Computed values

According to DFT-r2SCAN, SnPO₄ [C2] has a density of 4.16 g/cm³, an energy above competing phases of 31 meV/atom and a cohesive energy of 5.10 eV/atom. According to G₀W₀@r2SCAN (with r2SCAN's spin-orbit coupling added), Li4Al2SbTe2I3 [P-4m2] has a theoretical least direct gap by G0W0 with spin-orbit coupling of 2.70 eV and a theoretical excess of the least direct gap over the band gap by G0W0 with spin-orbit coupling of 0.00 eV.